First-principles data

r²SCAN+rVV10 gives Hg5Te4Se in R3m a rigidity modulus of 13 GPa and a Young's modulus (Y) of 35 GPa.
r²SCAN+rVV10 predicts that CoMoC2O4N2H8 in P21/c has a rigidity modulus of 12 GPa and a Young's modulus (Y) of 30 GPa.